DFT results

Calculations on Au3AlGa2Se6 in C2/m with PBEsol yield a ρ_calc of 7.387 g cm⁻³, an average nearest-neighbor distance of 2.436 angstrom, an a-axis lattice constant of 6.537 angstrom, a b-axis length of 11.30 angstrom, a lattice parameter c of 7.794 angstrom and a lattice parameter β (conventional cell) of 105.9 deg. Calculations on Ag2ZnGeTe4 in I-42m with r²SCAN yield a ρ_calc of 5.858 g cm⁻³, an average nearest-neighbor distance of 2.674 angstrom, an a-axis lattice constant of 6.149 angstrom, a lattice parameter c of 12.96 angstrom and a mean distance between the zinc site and the 4 closest atoms of 2.691 angstrom. Calculations on Li2LaBiSe2S2 in P2/m with r²SCAN yield a ρ_calc of 5.076 g cm⁻³, an average nearest-neighbor distance of 2.818 angstrom, an a-axis lattice constant of 6.844 angstrom, a b-axis length of 4.150 angstrom, a lattice parameter c of 7.133 angstrom and a lattice parameter β (conventional cell) of 109.5 deg. Calculations on HfGeP in P4/nmm with r²SCAN yield a ρ_calc of 8.929 g cm⁻³, an average nearest-neighbor distance of 2.627 angstrom, an a-axis lattice constant of 3.588 angstrom, a lattice parameter c of 8.152 angstrom and a mean distance between the hafnium site and the 9 closest atoms of 2.784 angstrom. Calculations on RbLiTl2BrCl3 in Pm with r²SCAN yield a ρ_calc of 4.370 g cm⁻³, an average nearest-neighbor distance of 2.811 angstrom, an a-axis lattice constant of 8.015 angstrom, a b-axis length of 4.239 angstrom, a lattice parameter c of 8.166 angstrom and a lattice parameter β (conventional cell) of 109.7 deg. With r²SCAN, we obtain for NbAu2 in I4/mmm a ρ_calc of 15.43 g cm⁻³, an average nearest-neighbor distance of 2.838 angstrom, an a-axis lattice constant of 3.445 angstrom, a lattice parameter c of 8.826 angstrom and a mean distance between the gold site and the 10 closest atoms of 2.863 angstrom. Calculations on ScLaAl2Si2 in P-3m1 with r²SCAN yield a ρ_calc of 3.988 g cm⁻³, an average nearest-neighbor distance of 2.647 angstrom, an a-axis lattice constant of 4.168 angstrom, a lattice parameter c of 8.136 angstrom and a mean distance between the scandium site and the 12 closest atoms of 3.017 angstrom. With r2SCAN+rVV10, we obtain for MoS2 in P-6m2 a ρ_calc of 4.482 g cm⁻³, an average nearest-neighbor distance of 2.403 angstrom, an a-axis lattice constant of 3.171 angstrom, a lattice parameter c of 6.810 angstrom and a mean distance between the sulfur site and the 3 closest atoms of 2.403 angstrom. Experimentally, MoS2 (hexagonal, molybdenite, P63/mmc) has a density of 5.06 g/cm³ (288 K). Calculations on ScPd5Si in P4/mmm with r²SCAN yield a ρ_calc of 9.287 g cm⁻³, an average nearest-neighbor distance of 2.538 angstrom, an a-axis lattice constant of 3.949 angstrom, a lattice parameter c of 6.939 angstrom and a d_avg (Pd site to first-shell neighbours) of 2.669 angstrom. With r²SCAN, we obtain for Hf2PdN in R3m a ρ_calc of 13.09 g cm⁻³, an average nearest-neighbor distance of 2.384 angstrom, an a-axis lattice constant of 3.174 angstrom, a lattice parameter c of 20.82 angstrom and a mean distance between the hafnium site and the 3 closest atoms of 2.241 angstrom. Calculations on Sb3Al2N5 in I-4m2 with r²SCAN yield a ρ_calc of 5.513 g cm⁻³, an average nearest-neighbor distance of 1.993 angstrom, an a-axis lattice constant of 3.193 angstrom, a lattice parameter c of 28.91 angstrom and a mean distance between the antimony site and the 4 closest atoms of 2.370 angstrom. With HSE06, we obtain for LuScV2O8 in I-4m2 a ρ_calc of 5.084 g cm⁻³, an average nearest-neighbor distance of 1.778 angstrom, an a-axis lattice constant of 6.916 angstrom, a lattice parameter c of 6.142 angstrom, a Sc–neighbour distance averaged over the 8 closest atoms of 2.266 angstrom and a Lu–neighbour distance averaged over the 8 closest atoms of 2.315 angstrom. With r²SCAN, we obtain for SrHg2Ge2 in I4/mmm a ρ_calc of 8.513 g cm⁻³, an average nearest-neighbor distance of 2.915 angstrom, an a-axis lattice constant of 4.585 angstrom, a lattice parameter c of 11.77 angstrom and a mean distance between the germanium site and the 8 closest atoms of 3.010 angstrom. With r²SCAN, we obtain for SrSnWO6 in P312 a ρ_calc of 6.186 g cm⁻³, an average nearest-neighbor distance of 2.013 angstrom, an a-axis lattice constant of 5.340 angstrom, a lattice parameter c of 5.284 angstrom and a mean distance between the tungsten site and the 6 closest atoms of 1.927 angstrom. Calculations on KLiZrF6 in P312 with r²SCAN yield a ρ_calc of 2.907 g cm⁻³, an average nearest-neighbor distance of 2.091 angstrom, an a-axis lattice constant of 5.379 angstrom, a lattice parameter c of 5.726 angstrom and a mean distance between the potassium site and the 6 closest atoms of 2.670 angstrom. With r²SCAN, we obtain for Li2ZrF6 in P-31m a ρ_calc of 3.719 g cm⁻³, an average nearest-neighbor distance of 1.999 angstrom, an a-axis lattice constant of 4.938 angstrom, a lattice parameter c of 4.632 angstrom and a mean distance between the zirconium site and the 6 closest atoms of 2.027 angstrom. Measurements on Li2ZrF6 (P-31m) find a = 4.98, c = 4.66 Å.